We ran RPBE//r2SCAN+rVV10 on the reaction 1/2 Cl2(g) → Cl(surface) on bare GaN(10-10) following chlorine adsorption, 8.1 × 10¹⁴ cm⁻² Cl added (A = 0.99 nm² per surface cell) (remark: not checked against measurements; a rebuilt layer, which a real surface needn't reach) and found that its cumulative average reaction energy up to this coverage, starting from zero is -1.20 eV and its mean energy of reaction for raising the coverage from 6.1 per nm² to this value is -1.24 eV.

We ran r²SCAN on an O atom (bonded to 2 In and 1 Ga; 3.47 Å from the defect) at an O vacancy holding one H (charge +1; as H on metal; the missing O was bonded to 1 In and 2 Ga; nearest metals In at 1.6 Å, Ga at 1.9 Å, Ga at 3.2 Å, In at 3.2 Å and Ga at 3.3 Å) in amorphous indium gallium oxide with an atomic In:Ga ratio of 2:1 (remark: such values missed their lab check; a learned potential made the glass; includes a lasting rearrangement of the glass) and found that its electric quadrupole coupling constant C_Q of the O-17 nucleus is 5.09 MHz and its η_Q is 0.16.

We ran HSE06 ΔSCF on an O atom (bonded to 1 H at 0.98 Å, 1 Si at 1.66 Å and 1 Hf at 2.35 Å; bonded to the added H; 0.7 Å into the amorphous SiO2 from the interface) at interstitial H (charge +1; 0.9 Å into the amorphous SiO2 from the interface) in a stack of a-HfO2 on a-SiO2 (remark: atoms' shifts narrowly missed their lab check; one small model of the interface) and found that its O 1s chemical shift relative to the same atom in the absence of the defect is 3.00 eV.

We ran r²SCAN on an O atom (bonded to 4 Zn; 3.57 Å from the defect) at interstitial H (charge +1; as a hydroxyl; nearest metals Zn at 2.4 Å, Zn at 2.5 Å, Zn at 2.6 Å, Zn at 2.6 Å and Ga at 2.8 Å) in amorphous gallium zinc oxide with an atomic Ga:Zn ratio of 1:5 (remark: not checked against measurements; a learned potential made the glass; without the cell's charged background, about 0.2 eV higher per unit of positive charge; with the core hole its sign may differ) and found that its initial-state chemical shift of the O 1s binding energy from its mean in the defect-free film is 0.52 eV and its O 1s BE shift (initial state only, same atom, defective minus pristine) is -0.02 eV.

We ran rev-vdW-DF2 on an ordered monolayer of the sulfonic acid C6H6O3S (R-SO3H → RSO3* + ½ H2, R = phenyl) on unmodified cobalt (0001) (packing density 3.81 molecules/nm², 2 per supercell) and found that its average number of molecule–surface bonds is 3 per molecule and its mean bond length between adsorbate O and surface Co is 2.11 Å.

We ran harmonic transition-state theory on rev-vdW-DF2 on the reaction (CH3)2NNH2* → N(CH3)2* + NH2* on Ru(0001) precovered with 2.5 acac per nm² (1.59 nm² cell, acac: acetylacetonate) (remark: this method missed its lab check on clean surfaces' barriers; any barrier to entering the layer is left out; may be too fast, as any rise to the separated fragments isn't counted) and found that its log10 of the reactive uptake coefficient at 300 °C, excluding site blocking by the layer is -0.5.

We ran RPBE ΔSCF on r2SCAN+rVV10 geometries on an O atom (bonded to 3 Rh of the surface) of the adsorbed product of the step OMe* → O* + CH3* (earlier: OMe is adsorbed alone) on Rh(111) (clean surface) (adsorbate coverage of 1.01 per nm²) (remark: the product may have lower forms) and found that its O 1s core-level binding energy (CLBE, Fermi-level reference, aligned to one measured peak) is 529.89 eV.

When a substitutional bismuth dopant complexed with a substitutional carbon dopant (Bi_Si–C_Si) in diamond cubic Si (Fd-3m, cubic) (charge 0, spin 1/2, about C3v symmetry, nucleus: Si with 3 Si at 2.33 to 2.34 Å and 1 Bi at 2.65 Å, 4.42 Å from the atom with the most spin, mean of 3 alike) is calculated with PBEsol on HSE06 geometries (remark: the isotropic part lacks core polarization), the isotropic HFCC of ²⁹Si is -13.5 MHz and the silicon-29 dipolar hyperfine coupling constant (A∥ − A_iso)/2 is -7.29 MHz.